First-principles data

compound	space group	case	method	remark	lowest ω$_{opt}$(Γ) (< 0 if imaginary) [cm^-1]
monoclinic Sr$_5$MgS$_6$	C2/m	+2.4% [010] uniaxial strain	PET-OMat-S (machine-learned potential)	-	56.52
L12 PtNi$_3$	-	-	HSEsol	doubtful: the run may have ended in a false, metastable or unconverged electronic or spin state	149.8